Calculated properties

compound, system, theory, remark, result
a-Si₃N₄ with 4.3 NH₂ sites and 4.3 NH sites per nm² of surface, "surface N atom (bonded to 2 H and 2 Si; donating an H bond to Br; 1.0 Å below the adsorbate-free surface's top heavy atom) beside reacted HBr (split into Br (with no bond to the surface) and H (on N)), surface concentration Γ = 0.86 nm⁻²", r2SCAN ΔSCF on r2SCAN+rVV10 geometries, "its lab check passed, but had no case like this; one small patch, and a learned potential made the glass; the surface is metastable, as it has a lower form; other products may be lower", "N 1s binding energy (referenced to the vacuum level of the adsorbate-free surface, calibrated to one measured line) 403.48 eV; nitrogen 1s core-electron binding energy shift (ΔCEBE) from the same level in the substrate 2.46 eV; N 1s XPS shift due to initial-state effects, measured from the substrate's own peak 1.97 eV; N 1s XPS shift due to final-state effects, measured from the substrate's own peak 0.49 eV"
Co(0001) (clean surface), "N atom (bonded to H and 2 C, and to Co of the surface) of intact adsorbed pyrrole, surface concentration Γ = 1.19 nm⁻²", RPBE ΔSCF on r2SCAN+rVV10 geometries, "its lab check passed, but had no case like this", "N 1s core-level binding energy (CLBE, Fermi-level reference, aligned to one measured peak) 400.09 eV"
pristine NiSi(010) in the Pnma setting with b as the smallest lattice parameter, "N atom (bonded to N, and to Ni of the surface) of intact adsorbed N2, surface concentration Γ = 0.89 nm⁻²", RPBE ΔSCF on r2SCAN+rVV10 geometries, "its lab check passed, but had no case like this; the thin slab distorts; the surface is metastable, as it has a lower form", "N 1s core-level binding energy (CLBE, Fermi-level reference, aligned to one measured peak) 400.45 eV"
gaseous tert-butylhydrazine (tBuNHNH2), "N atom (bonded to H, N and C), single molecule in vacuum", r2SCAN ΔSCF on r2SCAN+rVV10 geometries, -, "N 1s ionization potential (IP, relative to vacuum, aligned to one experimental line) 405.13 eV; N 1s binding energy shift relative to N bonded to 3 H in gas-phase NH₃ -0.39 eV; initial-state contribution to the N 1s core-level shift relative to N bonded to 3 H in gas-phase NH₃ 0.77 eV; final-state contribution to the N 1s core-level shift relative to N bonded to 3 H in gas-phase NH₃ -1.16 eV"
non-crystalline Al₂O₃ layer over a non-crystalline InGaZnO₄ underlayer, "added N atom (bonded to 1 Al at 1.78 Å, 1 Ga at 1.89 Å and 1 In at 2.12 Å; 0.1 Å into the amorphous InGaZnO4 from the interface) at an O vacancy with added N (charge -1; 0.1 Å into the amorphous InGaZnO4 from the interface) in a stack", r2SCAN ΔSCF on HSE06 geometries, atoms' shifts narrowly missed their lab check; one small model of the interface; includes a wider rearrangement of the stack, "N 1s binding energy relative to the valence band maximum of amorphous InGaZnO₄, calibrated to one measured peak 393.76 eV"
"θ-TaN(0001), with a full layer of NH in the places of the next N", "surface N atom (bonded to 3 Ta, and to Hf of the adsorbate; level with the adsorbate-free surface's top heavy atom) beside the adsorbed product of the step N-H* + HfCl4 → N-HfCl3* + HCl, surface concentration Γ = 1.12 nm⁻²", RPBE ΔSCF on r2SCAN+rVV10 geometries, "its lab check passed, but had no case like this; an idealized termination; the slab is probably too thin, so it may be 0.4 eV off; the product may have lower forms", "N 1s core-level binding energy (CLBE, Fermi-level reference, aligned to one measured peak) 395.82 eV; nitrogen 1s core-electron binding energy shift (ΔCEBE) from the same level in the substrate -2.20 eV"
Ru(0001) (clean surface), "N atom (bonded to 3 C, and to Ru of the surface) of intact adsorbed NEt3, surface concentration Γ = 0.99 nm⁻²", RPBE ΔSCF on r2SCAN+rVV10 geometries, "its lab check passed, but had no case like this", "N 1s core-level binding energy (CLBE, Fermi-level reference, aligned to one measured peak) 399.89 eV"
clean TiN(100) surface, "N atom (bonded to H and 2 C) of intact adsorbed imidazole, surface concentration Γ = 0.86 nm⁻²", RPBE ΔSCF on r2SCAN+rVV10 geometries, "its lab check passed, but had no case like this; the hole is probably overscreened in this small cell; a charge-transfer final state, so the main line may lie higher", "N 1s core-level binding energy (CLBE, Fermi-level reference, aligned to one measured peak) 401.73 eV; nitrogen 1s core-electron binding energy shift (ΔCEBE) from the same level in the substrate 4.51 eV"